Computed values

Formula & Symmetry & Method & Remark & Result \\
\hline
rhombohedral MnTiO$_{3}$ & R$\bar{3}$c & r2SCAN+U & - & minimum Ti–O interatomic distance 1.96 Å; minimum Mn–O interatomic distance 2.06 Å \\
tetragonal TaPd$_{5}$Al & P4/mmm & r²SCAN & - & Drude plasma energy ħΩ_p 2.94 eV; root-mean-square Fermi velocity 4.00 ×10⁵ m/s; λ × ρ$_{0}$ 29.5 ×10⁻¹⁶ Ω m²; minimum plasma energy ħω_p 2.03 eV; largest principal plasma frequency 3.30 eV; ρλ along the most favorable axis 24.1 ×10⁻¹⁶ Ω m² \\
rhombohedral ordered ZrAs$_{0.5}$P$_{0.5}$ & R3m & r²SCAN & - & average interband dielectric loss factor ε″ over the 800–2500 nm band 36 \\
orthorhombic Zr$_{4}$NiPd & Cmmm & r²SCAN & - & average Bader charge of Ni -1.31 e; average Bader charge of Pd -1.65 e \\
monoclinic HgCr(SeO$_{4}$)$_{2}$ & C2/m & r²SCAN & - & m$_{e}$* at 8° from [101] 1.8 m₀; m$_{e}$* at 5° from [10$\bar{1}$] 4.5 m₀; effective electron mass in the b direction 4.8 m₀ \\
cubic YAgAuAl & F$\bar{4}$3m & r²SCAN & metallic, and in good metals electrons carry most of the heat & K/G 7.29; longitudinal sound velocity v$_{L}$ 3.68 km/s; v$_{t}$ 1.25 km/s; average acoustic velocity 1.42 km/s; Debye characteristic temperature 157 K; minimal lattice thermal conductivity (k$_{min}$) 0.47 W/(m K) \\
Rb3Mn2I2Cl5 & I4/mmm & r2SCAN+U+rVV10 & - & per-atom electron population of the occupied Cl(3p) states 5.7; chlorine 3p band centre (filled states only, valence band top at zero) -2.32 eV \\
tetragonal NiPtCu & I4mm & r²SCAN & - & interband imaginary permittivity ε″ at 3 eV 11; interband imaginary permittivity ε″ at 5 eV 5.2 \\
monoclinic Li$_{2}$MgPt$_{2}$O$_{6}$ & C2/m & r²SCAN & - & electron effective mass at 6° from the a axis 1.8 m₀; effective electron mass in the b direction 2.0 m₀; electron effective mass m$_{e}$* at 6° from the (001) normal 4.6 m₀ \\
monoclinic K$_{2}$BaCeSe$_{4}$ & P2/m & r2SCAN+rVV10 & - & effective electron mass in the b direction 7.1 m₀ \\
monoclinic PdSe$_{2}$Br$_{2}$ & C2/m & r2SCAN+rVV10 & - & nearest-neighbour spacing d(Se–Se) 2.36 Å; minimum Pd–Br interatomic distance 2.47 Å \\
tetragonal K$_{3}$CmF$_{8}$ & I4/mmm & r²SCAN & - & calculated VBM–CBM gap 0.16 eV \\
orthorhombic Sr$_{3}$Pd$_{3}$Ga$_{8}$ & Immm & r²SCAN & - & real relative permittivity (n² − k²) at 633 nm -2.2; imaginary permittivity ε″ at 633 nm 24 \\
Cs6AlSb3 & P21/m & r2SCAN+rVV10 & - & E$_{hull}$ 0.0 meV atom⁻¹; E$_{coh}$ per atom 2.32 eV per atom; mass density 4.54 g/cm³; spin-orbit-corrected formation energy per atom -0.639 eV per atom \\
YZn11 & I41/amd & r²SCAN & - & interband imaginary permittivity ε″ at 3 eV 20; interband imaginary permittivity ε″ at 5 eV 4.7 \\
cubic Hg$_{3}$TeO$_{6}$ & Ia$\bar{3}$ & r²SCAN & - & density of states effective mass for electrons 0.66 m₀; 300 K effective density of conduction-band states N$_{C}$ 1.3e+19 cm^-3; energy distance from the lowest conduction band to the next 1.34 eV; valence-band hole effective mass 2.4 m₀; valence band DOS mass 3.6 m₀; effective density of states at the valence band edge at room temperature 1.7e+20 cm^-3 \\
monoclinic Tl(HF)$_{2}$(AsF$_{6}$)F$_{2}$ & P2$_{1}$/c & r2SCAN+rVV10 & - & modulus of rigidity (G) 9.3 GPa; Young's modulus (Y) 24.8 GPa; Poisson ratio (ν) 0.34; mass density 4.74 g/cm³; bulk modulus 24.2 GPa; universal anisotropic index 7.0 \\
monoclinic Li$_{3}$FeH$_{7}$ & Cm & r²SCAN & - & E$_{hull}$ 44 meV atom⁻¹; E$_{coh}$ per atom 2.60 eV per atom; mass density 1.86 g/cm³ \\
K2TlNpO5 & Immm & r²SCAN & - & density of states effective mass for electrons 20 m₀; 300 K effective density of conduction-band states N$_{C}$ 2.2e+21 cm^-3; energy distance from the lowest conduction band to the next 0.55 eV; valence-band hole effective mass 1.4 m₀; valence band DOS mass 3.1 m₀; effective density of states at the valence band edge at room temperature 1.4e+20 cm^-3 \\
triclinic C$_{9}$H$_{9}$BrN$_{2}$O$_{4}$ & P$\bar{1}$ & r2SCAN+rVV10 & - & calculated VBM–CBM gap 2.52 eV \\
tetragonal MoMn$_{3}$Ni$_{12}$ & P4/mmm & r²SCAN & - & E$_{form}$ -0.15 eV per atom \\
tetragonal La$_{2}$MnSb$_{4}$ & P$\bar{4}$m2 & r2SCAN+rVV10 & metallic, and in good metals electrons carry most of the heat & K/G 2.00; longitudinal sound velocity v$_{L}$ 3.87 km/s; v$_{t}$ 2.12 km/s; average acoustic velocity 2.36 km/s; Debye characteristic temperature 228 K; minimal lattice thermal conductivity (k$_{min}$) 0.48 W/(m K) \\
Nb4Mo2Sn3C3 & C2/c & r²SCAN & - & ⟨V$_{Bader}$⟩(Nb) 13.6 Å³; ⟨V$_{Bader}$⟩(Mo) 14.6 Å³; ⟨V$_{Bader}$⟩(Sn) 23.1 Å³; ⟨V$_{Bader}$⟩(C) 10.9 Å³ \\
Au(SeO3)Br & P-1 & r2SCAN+rVV10 & - & per-atom electron population of the occupied O(2p) states 4.8; oxygen 2p band centre (filled states only, valence band top at zero) -3.51 eV \\
orthorhombic Ba$_{3}$GaSb$_{3}$ & Pnma & r2SCAN+rVV10 & - & slope of E$_{g}$ versus pressure -35.8 meV/GPa; calculated hydrostatic deformation potential of the gap (dE_g/dlnV) 1.23 eV; calculated hydrostatic deformation potential of the lowest direct gap (dE/d ln V) 1.23 eV; bulk modulus 34.3 GPa \\
tetragonal MgRh$_{2}$Cu & P4/mmm & r²SCAN & - & volume per atom 13.6 Å³ per atom \\
LiTl2AgSe4 & I-4 & r2SCAN+rVV10 shifted to the HSE06 gap & - & calculated absorption threshold measured from the band-gap energy 0.02 eV; E$_{onset}$ (direct absorption, α = 10/μm) 1.81 eV; linear absorption coefficient (direct transitions, 589 nm) 18 per μm; photovoltaic efficiency limit of a 0.5 μm film from direct optical transitions 27.2 % \\
Cu3V(PO4)4 & Pm & r²SCAN & - & K$_{0}$ 59 GPa \\
orthorhombic Cs$_{2}$CdGeS$_{4}$ & Fddd & r2SCAN+rVV10 & - & main component V$_{zz}$ of the EFG tensor at Cs 9.98 ×10²¹ V/m²; Cs quadrupolar asymmetry parameter η$_{Q}$ 0.40; magnitude of the Cs quadrupole coupling constant 0.828 MHz; position of the highest-frequency peak in the cesium NQR spectrum 0.175 MHz; main component V$_{zz}$ of the EFG tensor at Cd -5.82 ×10²¹ V/m²; Cd quadrupolar asymmetry parameter η$_{Q}$ 0.22 \\
orthorhombic TaNi$_{2}$Ir & Cmcm & r²SCAN & - & Drude plasma energy ħΩ_p 2.10 eV; root-mean-square Fermi velocity 2.80 ×10⁵ m/s; λ × ρ$_{0}$ 40.6 ×10⁻¹⁶ Ω m²; minimum plasma energy ħω_p 1.81 eV; largest principal plasma frequency 2.34 eV; ρλ along the most favorable axis 24.9 ×10⁻¹⁶ Ω m² \\
tetragonal Pd$_{5}$AlI$_{2}$ & I4/mmm & r2SCAN+rVV10 & - & reflectivity (450 nm) 48 %; reflectivity (550 nm) 56 %; reflectivity (633 nm) 56 %; reflectivity (650 nm) 56 % \\
orthorhombic K$_{3}$BS$_{3}$O$_{12}$ & Ibca & r2SCAN + SOC & - & VB spin splitting 0.00 meV; valence-band spin-splitting strength α$_{v}$ 0.00 eV Å; CB spin splitting 0.00 meV; conduction-band spin-splitting coefficient α 0.00 eV Å \\